Simulation summary

InGaAl2O6 (Cm) was studied in LDA, where its shortest bond length from O to its first coordination sphere equals 1.741 Å and its distance from oxygen to the furthest atom in its first coordination sphere equals 2.074 Å.